1. monoclinic hafnium dioxide [P21/c], nearest-neighbor Al_Hf–Si_Hf pair, charge -1, C1 symmetry, local vibrational mode: the highest of 3: PBEsol at r2SCAN's lattice (remark: its lab check passed, but had no case like this) harmonic wavenumber ν̃ 866 cm⁻¹
2. CuAu-type In0.5Ga0.5As, interstitial H diffusion, an ordered alloy, path: the lowest for long-range travel along one line, charge +1: PBEsol (remark: a rival form or path lies close; not checked against measurements) minimum eigenvalue of ΔP_ij = P_ij(saddle) − ⟨P_ij(ground state)⟩, averaged over orientations, P being the elastic dipole tensor (positive for expansion) -7.4 eV, intermediate principal value of the saddle-point elastic dipole tensor relative to the orientation-averaged ground state (positive = expansive) -1.2 eV, largest eigenvalue of ΔP_ij = P_ij(saddle) − ⟨P_ij(ground state)⟩ averaged over orientations (positive for lattice expansion) -1.0 eV
3. cyclo[CCCH2CH2CH(O)CHCH2CH2]* + O* → cyclo[CCCH2CH2CCH(O)CH2CH2]* + OH* on Ir(211): r2SCAN+rVV10//rev-vdW-DF2 (remark: not checked against measurements) energy of reaction with all species adsorbed separately 0.16 eV
4. amorphous InGaZnO_x (In/Ga/Zn molar ratio 5/1/6), O atom (bonded to 1 In and 3 Zn; to 2 In and 2 Zn without the defect; 2.62 Å from the defect) at an O vacancy (charge +2; the missing O was bonded to 1 In and 3 Zn; nearest metals Zn at 1.8 Å, Zn at 2.4 Å, Zn at 2.5 Å, Zn at 2.9 Å and In at 3.2 Å): HSE06 on r2SCAN geometries (remark: such values missed their lab check; a learned potential made the glass) ¹⁷O C_Q -3.62 MHz